Computed values

* trigonal ThIrPtB [P3212, no. 153]: DFT-r2SCAN net magnetization 0.00 μB/atom
* Li2SiP2 [Cc]: DFT-HSE06 ΔE_f -0.59 eV per atom